Simulation summary

| Crystal | Case | Theory | Remark | Result |
|---|---|---|---|---|
| Cl-covered Si(001)-2×1, with one Ge atom just under the site | reaction GeH4(g) + Cl* → H* + GeH3Cl(g) (exchange with a surface group; the two bonds swap partners) at a surface Si atom, 2.36 nm² cell | r2SCAN+rVV10 | not checked against measurements | adsorption energy prior to reaction, negative for binding -0.11 eV; energy change on going from the separated reactants to the separated products 0.26 eV; reaction energy from separated reactants to adsorbed products, before desorption 0.27 eV; desorption energy of the gaseous product -0.01 eV |
| (100) silicon with a 2×1 dimer reconstruction and every dimer atom singly F-terminated | etch step F2(g) → F (on a further Si) + F (on the site's neighbour Si and a further Si), with the surface's Si-Si parted (the first reaction of F2 near the C-Si back bond of (*Si)2CF2; once the site has reacted with 1 F2; C in place of the reacting Si atom), 1.18 nm² cell | r2SCAN+rVV10 | not checked against measurements | pre-reaction adsorption energy (negative = favorable) -0.16 eV; product energy minus the sum of the isolated reactant energies -6.28 eV |
| α-cristobalite SiO2(101) with 4.9 single silanols per nm² | etch step (*O)3SiF + PF3(g) → (*O)2SiF2 + *OPF2 (PF3 breaking the Si-O back bond), 1.63 nm² cell | rev-vdW-DF2//r2SCAN+rVV10 | not checked against measurements | pre-reaction adsorption energy (negative = favorable) -0.26 eV; product energy minus the sum of the isolated reactant energies 0.62 eV |